{"compound": "Ag3BiTe4", "space_group": "C2/m", "method": "PET-OMat-S (machine-learned potential)", "remark": "without LO-TO splitting", "top optical phonon [cm-1]": 162}
{"compound": "CoAg3Cu4", "space_group": "P2/m, no. 10", "method": "r²SCAN", "energy of formation [eV/atom]": 0.21}
{"compound": "Mn3Co4Al", "space_group": "Cmmm, no. 65", "system": "(001) in-plane biaxial strain of +0.75%", "method": "r²SCAN", "density of states within about 0.2 eV of the Fermi level [states/eV per atom]": 0.583, "spin polarisation near the Fermi level [%]": 72.39, "largest spin moment on one atom [μB]": 2.979}
{"compound": "W2S2SeTe", "system": "2D sheet", "method": "r²SCAN", "remark": "doubtful", "ionization energy [eV]": 5.63}